DFT results

An added B atom (bonded to 2 Si at 1.97 to 2.00 Å and 1 Ge at 2.08 Å; 1.2 Å into the Si0.5Ge0.5 from the interface) at a Si dangling bond (backed by two Si and one Ge, a centre of the Pb family) with B in place of the Si (charge 0; 1.2 Å into the Si0.5Ge0.5 from the interface) in a stack of SiO2/strained-Si0.5Ge0.5(001) (in-plane lattice constant of Si) was studied in HSE06 (remark: one small model of the interface; the alloy is an ordered stand-in), where its intrinsic-atomic-orbital (IAO) charge of B (ground state) equals -0.50 e.